First-principles data

Formula	Symmetry	System	Theory	PBEsol band gap [eV]
rhodium iridium boride (RhIr3B)	P3m1	compare: mixture	DFT-PBEsol	0.00